First-principles data

Task: estimate the harmonic transition-state theory on r2SCAN+rVV10//rev-vdW-DF2 result for the reaction Al(CH3CH(CH2)CH3)2(iPr-amd)* → Al(CH3CH(CH2)CH3)(iPr-amd)* + CH3CH(CH2)CH3* on Al/Ni-terminated NiAl(110) (iPr-amd: N,N'-diisopropylacetamidinate) (remark: the same calculation in rev-vdW-DF2 missed its lab check on barriers).
Answer: log10 of the forward rate coefficient in s⁻¹ at 200 °C 1.2, log10 of the forward rate coefficient in s⁻¹ at 300 °C 3.0, log10 of the forward rate coefficient in s⁻¹ at 400 °C 4.3, 300 °C reverse rate constant per site at unit coverages, log10(k/s⁻¹) -1.2 and log10 γ at 300 °C, γ = reaction probability per gas-surface collision -6.0

Q: What does harmonic transition-state theory on RPBE//rev-vdW-DF2 give for CHNH* → CNH* + H* on Cu(111)?
A: The log10 of the forward rate coefficient in s⁻¹ at 200 °C is 6.7, the log10 of the forward rate coefficient in s⁻¹ at 300 °C is 8.0, the log10 of the forward rate coefficient in s⁻¹ at 400 °C is 8.8 and the 300 °C reverse rate constant per site at unit coverages, log10(k/s⁻¹) is 5.9.